Calculated properties

1. cleavage of the Si-H bond of Si(CH₃)₃-H (a cluster model of hydrogen-rich SiC or SiCO) by HF₂⁻ in aqueous solution, microsolvated by 3 additional H2O, c(etchant) = 1 mol/L, direct path without an adduct: PBE0-D3(BJ)/SMD//B3LYP-D4 (remark: this method missed its lab check) Gibbs energy of activation at 25 °C taken as the largest increase from the reactants or any preceding minimum 100.3 kJ mol⁻¹, common logarithm of the transition-state theory (TST) rate per bond per second in 1 molar etchant at 25 °C -4.8
2. (0001)-oriented α-Al₂O₃ with a hydroxylated surface (15.3 bridging OH sites/nm²), ordered monolayer of the silanetriol C11H24O3Si (O-H* + R-Si(OH)3 → O-Si(OH)2R* + H2O, R = undec-10-enyl), surface density 5.11 molecules per nm², 1 in each cell: optB88-vdW on rev-vdW-DF2 geometries (remark: this kind of calculation missed its lab check; such changes were mostly too negative; the silanes aren't cross-linked) work function change upon coating (vacuum level shift, no band bending) 1.41 eV
3. BiSbTe3 (space group P2/m), vanadium (V, which isn't a vacancy) on Bi's site, an ordered alloy: r²SCAN+rVV10 number of unpaired electrons in the 0 charge state 2, number of unpaired electrons in the -1 charge state 3, V local moment for q = 0 (PAW sphere) 2.26 Bohr magnetons, V local moment for q = -1 (PAW sphere) 2.55 Bohr magnetons
4. BaTiO₃ perovskite, 1 Ba replaced by K and 1 Ti replaced by Nb, 8 formula units, a single quasirandom cell relaxed at zero stress, Cm, a ≤ b ≤ c in the pseudocubic frame, one domain at 0 K, clamped strain: DFT-PBEsol (remark: the same calculation in r2SCAN+rVV10 missed its lab check; the cell is polar, so this may be a frozen ferroelectric's response) large-signal permittivity along b over ±1 MV/cm 74.0, induced dipole moment per unit volume along b at 1 MV/cm (dielectrically stiffer sense) 4.84 μC cm⁻², Wst (1 MV/cm, E ∥ b, stiffer sense) 2.27 J/cm³, change in polarization on applying 1 MV/cm along the softer of the ±b directions 8.08 μC cm⁻², dielectric energy density at 1 MV/cm applied in the more easily polarised sense of the b axis 4.37 J/cm³
5. baddeleyite (ZrO₂), Pd_Zr, charge -1, spin 1/2, about C1 symmetry, nucleus: O with 1 Pd at 1.97 Å and 2 Zr at 2.06 to 2.09 Å, 1.97 Å from the atom with the most spin: DD-PBE0 on HSE06 geometries a_iso(¹⁷O) -9.60 MHz, axial component of the ¹⁷O hyperfine tensor, (A∥ − A_iso)/2 -3.81 MHz, CQ(¹⁷O) -6.51 MHz, local spin population from Voronoi analysis 0.018 electrons
6. the reaction Si2H6* → SiH3SiH2* + H* on Si-terminated tetragonal MoSi2(112) precovered with 8.1 Cl per nm², 1.24 nm² cell: harmonic transition-state theory on optB88-vdW//rev-vdW-DF2 (remark: the same calculation in rev-vdW-DF2 missed its lab check on clean surfaces' barriers; the layer has a lower arrangement that the search missed; the saddle has no imaginary mode on a rigid slab; the surface itself rearranges; the layer rearranges into a higher form than its reference, and a lower one may exist; may include a further rebuilding of the surface) log10 of the reactive sticking coefficient at 300 °C, neglecting site blocking by the layer -8.5
7. F2 adsorbed on hydroxylated wurtzite ZnO(10-10), with 3.0 terminal OH, 3.0 bridging OH and 3.0 H2O per nm², coverage 0.75 per nm², intact: ωB97M-V//r²SCAN+rVV10 (remark: not checked against measurements; at best metastable, as a reacted form is lower in r2SCAN+rVV10) adsorption energy, negative when adsorption is favourable 0.19 eV
8. gas-phase abstraction Sc(Me-amd)Cp2 + CH3 → Sc(CH3NC(CH3)NCH2)Cp2 + CH4, Me-amd: N,N'-dimethylacetamidinate: ωB97M-V//ωB97X-D3(BJ) κ_Eckart (highest TS, 100 °C) 4.2, κ_Eckart (highest TS, 200 °C) 2.4, κ_Eckart (highest TS, 300 °C) 1.8, κ_Eckart (highest TS, 400 °C) 1.5
9. low-density a-InGaZnO₄ (ρ = 4.75 g/cm³), O atom (of a hydroxyl; neighbours Zn at 2.12 Å (which has 4 O), Zn at 2.13 Å (4 O), In at 2.21 Å (6 O); H at 0.996 Å; 1.0 Å from the defect) at interstitial H (charge +1; as a hydroxyl; nearest metals Zn at 2.5 Å, In at 2.6 Å, Zn at 2.6 Å, In at 2.8 Å and In at 3.0 Å): LAK with a full core hole on r²SCAN geometries (remark: such values missed their lab check; a learned potential made the glass) O K-edge XAS onset shift vs. the same atom in the defect-free structure 1.87 eV, O K-edge XANES centroid shift (same atom, with defect minus without) 1.19 eV
10. Mo(110)/a-Al₂O₃/Mo(110) MIM structure with 6.2 added oxygen atoms per nm², Mo atom (bonded to 1 O at 2.21 Å, 9 Mo at 2.59 to 3.25 Å and 1 Al at 2.75 Å; bonded to the added Al; in the electrode's outer plane) at Al on Mo's site (1.0 Å outside the electrode's outer plane) in a stack: PBEsol ΔSCF on r²SCAN geometries (remark: atoms' shifts narrowly missed their lab check; one small model of the interface; the stack has a lower, rebuilt form) Mo 3d5/2 BE (vs. EF, calibrated to one measured line) 227.88 eV, Mo 3d CLS vs. the average BE in the defect-free electrode interior -0.25 eV, initial-state term of the Mo 3d XPS chemical shift, measured from the mean peak position within the electrode of the model without the defect -0.16 eV, core-hole relaxation part of the Mo 3d chemical shift with respect to the average line inside the electrode in the pristine structure -0.09 eV
11. Re-doped 2H-MoTe₂ (P63/mmc) with 2% of Mo sites substituted (2.6×10²⁰ cm⁻³), bulk, supercell with neutral dopants, fixed undoped r2SCAN+rVV10 lattice, Wyckoff site symmetry mm2, spin-orbit coupling omitted: TASK on r²SCAN+rVV10 geometries (remark: not checked against measurements) theoretical Eg (undoped host) 1.086 eV
12. In replacing Al near the interface of an amorphous Al₂O₃ layer on amorphous InGa₃Zn₂O₈, 2.3 Å from interface 2 in a-Al₂O₃, coordinated by 4 O: hybrid DFT (HSE06) (remark: one site in one model) spin-only total magnetic moment of the supercell, charge state +2 0.00 Bohr magnetons, d(In–O), shortest bond of the In atom, q = +2 2.017 angstrom, partial charge of the indium atom from intrinsic atomic orbitals, charge state +2 1.33 e
13. SiH₂I₂* → SiHI₂* + H*, Co/Si-terminated CoSi(100), 3.2 Me-amd nm⁻² precoverage, 1.56 nm² cell, Me-amd: N,N'-dimethylacetamidinate: RPBE//rev-vdW-DF2 (remark: the layer rearranges into a lower form than its reference; the layer has a lower arrangement that the search missed; the barrier may be too low, as DFT didn't follow the whole path) Ea,rev (from separately adsorbed products) 1.65 eV
14. indium gallium oxide (amorphous, 1 In per 5 Ga), O atom (bonded to 3 Ga; 1.54 Å from the defect) at interstitial H (charge -1; as a hydroxyl; nearest metals Ga at 2.5 Å, Ga at 2.5 Å, Ga at 2.6 Å, Ga at 2.6 Å and Ga at 2.9 Å): HSE06 on r²SCAN geometries (remark: such values missed their lab check; a learned potential made the glass; metals trap two of the electrons, and in HSE06 such forms are almost never as stable as charge +1; includes a lasting rearrangement of the glass) ¹⁷O quadrupolar coupling constant C_Q 3.42 MHz
15. ordered Sc₀.₁₂₅Al₀.₈₇₅N (space group Cm, monoclinic), Nb_Al, alloy with ordered site occupancy, 2a crystallographic site with 4 adjacent nitrogen atoms, 1.91 Å away on average: r²SCAN with HSE06 band edges maximum stable charge state 2 e
16. gas-phase protolysis Ru(CH3)Cp(CO)2 + HBr → RuCpBr(CO)2 + CH4: ωB97X-D3(BJ) singlet TS entropy with respect to the isolated reactants (step 2 of 2, 298 K, 1 bar) -125.7 J/(mol K), ZPE correction to the TS enthalpy relative to the isolated reactants (singlet surface, step 2 of 2) 9.4 kJ mol⁻¹
17. hexagonal La2O3 (space group P-3m1), Cu on La's site, charge -1, spin 1/2, about Cs symmetry: r²SCAN on HSE06 geometries integrated spin density summed over all Cu sites 0.59 electrons, integrated spin density summed over all La sites 0.01 electrons, integrated spin density summed over all O sites 0.40 electrons
18. the reaction RuCl2(CO)3* → RuCl(CO)3* + Cl* on Ru(0001) precovered with 3.9 Cl per nm², 1.02 nm² cell: r²SCAN+rVV10//rev-vdW-DF2 (remark: the same calculation in rev-vdW-DF2 missed its lab check on clean surfaces' barriers; any barrier to entering the layer is left out) transition-state level on the energy profile, with the gas-phase reactant as zero -4.26 eV
19. amorphous In-Ga-Zn oxide (In:Ga:Zn = 1:1:2), O atom (bonded to 4 Zn; 3.94 Å from the defect) at an O vacancy holding two H (charge +2; as one H on metal and a hydroxyl; the missing O was bonded to 2 In and 2 Zn; nearest metals Zn at 1.9 Å, In at 2.2 Å, In at 2.5 Å, Zn at 2.6 Å and Ga at 3.3 Å): HSE06 on r²SCAN geometries (remark: such values missed their lab check; a learned potential made the glass; the sign means little, as η is near 1) ¹⁷O quadrupolar coupling constant C_Q -1.99 MHz
20. initially bare 4H-SiC(11-20), after adsorbing 18.6 Cl per nm², removal of one surface atom as SiCl4(g), 1.07 nm² cell: r²SCAN+rVV10 (remark: not checked against measurements; a rebuilt layer, which a real surface needn't reach; an upper bound) removal energy at the easiest site found, with any ligands taken from the surface -1.01 eV
21. amorphous La2Si2O7, reaction La-O + CH3OH → La-OCH3 + H-O of one molecule with one La-O bond, at one 2.16 Å bond picked for a low transition state and for a low product, with the attacked La bonded to 6 O, and the leaving O to 3 La at angles of 127° and 138° to the bond: PBE0-D3(BJ) on r²SCAN+rVV10 geometries (remark: a learned potential made the glass; the starting state may be no true minimum) theoretical supercell band gap at Γ with the unreacted molecule nearby 6.83 eV
22. monoclinic Ga₂O₃, V_Ga-F_O, Ga site: 4-fold O coordination, mean distance 1.84 Å, O site: 3-fold Ga coordination, mean distance 1.91 Å, net moment 3 μB (q = +1) and 2 μB (q = 0), metastable geometry for q = +1: HISS + one-dimensional multiphonon theory with HSE06 coupling (remark: the carrier changes its orbital on the way; the host also self-traps holes; from an extrapolated curve; such values missed their lab check badly, and real capture can be far faster) direct multiphonon-emission cross section for valence-band hole capture at room temperature, q = 0 7.7e-15 cm²
23. Si(100)-(2×1):Cl with one Cl on each dimer atom, etch step (*O)2(*SiCl)SiCl + Cl(g) → (*O)2SiCl2 + *SiCl• (Cl• breaking the Si-Si dimer bond; O inserted in two of its back bonds), 1.18 nm² slab cell: HSE06-D3(BJ)//r²SCAN+rVV10 (remark: not checked against measurements; without the halogen atom's spin-orbit coupling) ΔE_ads before reaction (negative if bound) -0.21 eV
24. indium gallium oxide (amorphous, 2 In per 1 Ga), O atom (neighbours In at 2.09 Å (which has 6 O), In at 2.12 Å (6 O), In at 2.16 Å (6 O)), undefected host, quenched structure no. 3, broadening width 1 eV, energies corrected to reproduce the experimental peak in ZnO: r²SCAN with half a core hole (remark: not checked against measurements; a learned potential made the glass) maximum cross-section σ_max of the 1st of 2 O K-edge absorption peaks 1.34 Mb, O K-edge XAS peak cross-section (peak 2 of 2) 0.88 Mb
25. bare (110)-oriented NiAl surface, ordered monolayer of the phosphonic acid C8H19O3P (R-PO(OH)2 → RPO3* + H2, R = octyl), surface density 3.46 molecules per nm², 2 in each cell: BEEF-vdW on rev-vdW-DF2 geometries (remark: not checked against measurements) bare-surface work function Φ0 4.91 eV
26. tetragonal (P42/nmc) HfO₂ co-doped with 12.5 at.% La and 6.25 at.% Mo (cation basis), fully relaxed, single Hf₂₆La₄Mo₂O₆₄ SQS: r²SCAN+rVV10 (remark: not checked against measurements; the tetragonal cell is distorted, and is tetragonal only on average) mean optical dielectric constant 4.81
27. the reaction Ir(EtCp)(cod)* + O* → Ir(cyclo[C(CH2CH2)CHCHCHCH])(cod)* + OH* on Ir(100), cod: 1,5-cyclooctadiene: harmonic transition-state theory on rev-vdW-DF2 (remark: this method missed its lab check on barriers; a lower path, on which other bonds change too, may exist) log10 of the forward rate constant in s⁻¹ at 200 °C, per site at unit coverages 4.1, log10 of the forward rate constant in s⁻¹ at 300 °C, per site at unit coverages 5.5, log10 of the forward rate constant in s⁻¹ at 400 °C, per site at unit coverages 6.6
28. ZrSiO₄ glass, one triplet O2 molecule, at the minimum-energy site of one simulation cell, centre 2.52 Å from the closest atom of the guest-free glass, closest contact O···O = 2.63 Å: PBE0-D3(BJ) on r²SCAN+rVV10 geometries (remark: not checked against measurements; a learned potential made the glass; bonds of the glass change; the search can miss sites where the gas takes an electron or reacts) incorporation energy relative to the isolated gas species (negative if bound) 0.18 eV
29. a single Mn adatom on bare GaAs(110): transition-state theory on r²SCAN+rVV10 (remark: this method missed its lab check on barriers) single-path hopping rate in the most favorable direction at 25 °C 1.5e+06 s⁻¹, single-path hopping rate in the most favorable direction at 100 °C 2.6e+07 s⁻¹, single-path hopping rate in the most favorable direction at 250 °C 6.8e+08 s⁻¹, single-path hopping rate in the most favorable direction at 400 °C 4.1e+09 s⁻¹
30. gallium zinc oxide (amorphous, 5 Ga per 1 Zn), Ga atom (with a share of the trapped electrons; neighbours O at 1.85, 1.94, 2.01 and 2.19 Å; nearest metal Ga at 2.49 Å; 1.51 Å from the defect) at an O vacancy (charge 0; the missing O was bonded to 3 Ga; nearest metals Ga at 1.5 Å, Ga at 1.5 Å, Ga at 2.0 Å, Ga at 3.2 Å and Zn at 3.3 Å): HSE06 on r²SCAN geometries (remark: such values missed their lab check; a learned potential made the glass) quadrupole interaction constant C_Q of the ⁷¹Ga nucleus -30.3 MHz, quadrupolar asymmetry parameter ηQ 0.40
31. hydroxylated monoclinic HfO2(-111), with 2.3 terminal OH and 2.3 bridging OH per nm², band of the Hf-O stretch of OH bonded to Hf (mixed with the torsion of OH bonded to Hf; one mode per cell) at the reacting site before the step O-H* + GaEt3 → O-GaEt2* + C2H6, 1.3 nm² cell: DFT-PBEsol average interatomic distance in the bonds that stretch 2.049 angstrom
32. amorphous Si₄₄O₆₆ cell representing SiOₓ at x = 1.5, one NH3 molecule, static structure, most stable location in one simulation box, center-to-nearest-atom distance in undisturbed glass: 2.2 Å, shortest contact: N···Si 1.96 Å: r²SCAN+rVV10 (remark: the glass is a bond-switching model) sum of the net Bader charges of the molecule's atoms 0.06 e, longest intramolecular bond length 1.023 angstrom, greatest distance moved by any atom of the glass 0.35 angstrom, strain energy of the glass network 1.28 eV